First-principles data

Rh2O3(II)-type Al2O3(100) surface (film 14.2 angstroms in thickness) was studied in PBE, where its EA equals 2.08 eV. In the lab, Al2O3 (phase not stated) shows an electron affinity of 1 eV. A two-dimensional (2D) nanosheet of LaYGeI2 (R3m, no. 160) (2 layers thick) was studied in r2SCAN+rVV10 (remark: doubtful), where its EA equals 4.72 eV. Within HSE06@PBE, the (110) surface of MgHfN2 (I-42d) (5.1 Å film) is found to have an EA of 2.37 eV. A two-dimensional (2D) nanosheet of InSbSTe2 (R3m, no. 160) (number of layers: 1) was studied in HSE06@PBE (remark: doubtful), where its EA equals 5.03 eV. Within LDA, rock-salt AlN(001) surface (film 10.1 angstroms in thickness) is found to have an EA of 1.62 eV. In experiments on AlN (P63mc), the electron affinity is 1.9 eV. Within LDA, zinc-blende Si0.5Ge0.5(110) surface (hydrogen-terminated film, 7.9 Å thick) is found to have an EA of 3.54 eV. Within HSE06@PBE, a two-dimensional (2D) nanosheet of BiSbSeSTe is found to have an EA of 4.49 eV. Within LDA, the (0001) surface of beta-Si3N4 (P63/m) (5.9 Å film) is found to have an EA of 4.12 eV. Experiment gives Si3N4 (amorphous) an electron affinity of 2.1 eV. Within r2SCAN, CaI2(001) surface (Pnnm, no. 58) (film 11.4 angstroms in thickness) is found to have an EA of 2.25 eV. Within PBEsol, a two-dimensional (2D) nanosheet of MoTe2 is found to have an EA of 3.83 eV. A two-dimensional (2D) nanosheet of ordered Sn0.5Ge0.5S0.5Se0.5 (P21/m, no. 11) (2 layers thick) was studied in HSE06@PBE (remark: doubtful: the k-points may have missed a band edge, or a crossing of bands), where its EA equals 3.62 eV. Within LDA, a two-dimensional (2D) nanosheet of SnBiSbTe4 (C2/m, no. 12) (2 layers thick) is found to have an EA of 4.65 eV. AlNbO4(100) surface (P21, no. 4) (film 14.6 angstroms in thickness) was studied in LDA, where its EA equals 5.34 eV. Within PBE, the (11-20) surface of ZnInAlS4 (R3m) (7.9 Å film) is found to have an EA of 4.36 eV. The (100) surface of InGa2As3 (Imm2) (6.1 Å film) was studied in revPBE+D3(BJ), where its EA equals 4.53 eV. GaAlNP(11-20) surface (P3m1, no. 156) (film 3.5 angstroms in thickness) was studied in RPBE, where its EA equals 3.00 eV.